With r²SCAN, we obtain for Ba13In2 (P-1) a mean Bader basin volume V_Bader of Ba of 56.2 Å^3 and a mean Bader basin volume V_Bader of In of 70.0 Å^3.

With r²SCAN, we obtain for YSc2MgAu4 (R-3m) a mean Bader basin volume V_Bader of Y of 15.1 Å^3, a mean Bader basin volume V_Bader of Sc of 11.2 Å^3, a mean Bader basin volume V_Bader of Mg of 5.9 Å^3 and a mean Bader basin volume V_Bader of Au of 29.1 Å^3.

With r²SCAN, we obtain for Y12Al7P (I4/mcm) a mean Bader basin volume V_Bader of Y of 19.0 Å^3, a mean Bader basin volume V_Bader of Al of 37.1 Å^3 and a mean Bader basin volume V_Bader of P of 30.0 Å^3.

With r²SCAN, we obtain for CaAl (I4/mmm) a mean Bader basin volume V_Bader of Ca of 15.8 Å^3 and a mean Bader basin volume V_Bader of Al of 35.8 Å^3.